Calculated properties

orthorhombic AgCsSiC in Ama2
functional: GGA-PBEsol
remark: doubtful: the cell and its end members may not have kept one structure
enthalpy of mixing ΔH<sub>mix</sub> from the P42/mmc end members CsAgC<sub>2</sub> and CsAgSi<sub>2</sub>: 246.7 meV/atom